Within r2SCAN meta-GGA, NiRhY (P-6m2) is found to have a mean carrier speed at the Fermi energy of 1.559 10⁵ m/s, a modulus of rigidity (Hill average) of 43.74 GPa, a VRH-averaged elastic modulus E of 117.3 GPa, an elastic stiffness c11 of 228.1 GPa, an elastic stiffness c12 of 144.0 GPa and an elastic stiffness c13 of 74.79 GPa.
N2NbV (Pmm2) (in the TaNbN2 lattice) was studied in DFT-LDA, where its calculated band-gap energy equals 0.00 eV.
CHf2N2Ti (I4mm) was studied in TM, where its cell volume per atom equals 11.2 Å^3/atom.
Within HSE06+BSE, ordered Sc0.25Ga0.25Al0.5N (Cm) is found to have a real part of the complex refractive index at 589 nm with excitonic effects of 2.339.